Simulation summary

In2GaP2As (Imm2, no. 44), Sn(Ga), 1 of 5 replaced; DFT (PBEsol); theoretical gap between filled and empty levels 0.000 eV
YTlBr4 (Cmmm, no. 65), (010) surface, film thickness 10.5 Å; HSE06@PBE; theoretical smallest direct gap 4.559 eV
In2AlAs3 (I-4m2, no. 119), (100) surface, film thickness 4.2 Å; optB88-vdW; electron affinity 3.6 eV
GaAl2BAs4 (Cm, no. 8), Va(Al)[0] (site 2 of 2), cell size N_atoms = 32; r2SCAN meta-GGA; theoretical gap between filled and empty levels 0.000 eV
LiCoMnO4 (Imma, no. 74), substitutional vanadium on the manganese site, 1 of 4 replaced; DFT (PBE); lattice constant a 5.779 Å; lattice constant b 5.777 Å; lattice constant c 7.970 Å; mean distance from the doped site to its 6 nearest neighbours 1.942 Å; change in volume per atom 0.323 %
InAlB2Sb4 (Cm, no. 8); PET-OMat-S (machine-learned potential); lowest optical phonon at the zone centre (negative if imaginary) 26.74 cm⁻¹
Zn5SeTe4 (I-4, no. 82), (100) surface, film thickness 14.2 Å; HSE06@PBE; electron affinity 3.7 eV
Hf2SiGe3N8 (Cm, no. 8); DFT (PBEsol) (remark: doubtful); hole mass (harmonic mean over directions) 0.879 m_e
MgO; HSE06 hybrid DFT; theoretical widest gap near the Fermi level 6.480 eV; theoretical gap between filled and empty levels 6.480 eV; vs measured: band gap = 7.7 eV (direct, optical)
Zr2HCl (P-4m2, no. 115), Hf(Zr), 1 of 16 replaced; DFT (PBE); substitution energy 0.3 eV
LiCa4GaAs4 (Cm, no. 8), (010) surface, film thickness 8.5 Å; DFT (PBE); ionization energy 3.8 eV
Hf4TiS10 (C2/m, no. 12); PET-OMAD-S+D3(BJ) (machine-learned potential); lowest optical phonon at the zone centre (negative if imaginary) 39.12 cm⁻¹